Simulation summary

According to HSE06 with spin–orbit coupling, electrons in AgSbO3 (space group Fd-3m) has a Seebeck coefficient at 900 K and a carrier concentration of 1e+18 cm⁻³ of -466 uV/K, a Seebeck coefficient at 900 K and a carrier concentration of 1e+19 cm⁻³ of -272 uV/K and a Seebeck coefficient at 900 K and a carrier concentration of 1e+20 cm⁻³ of -106 uV/K.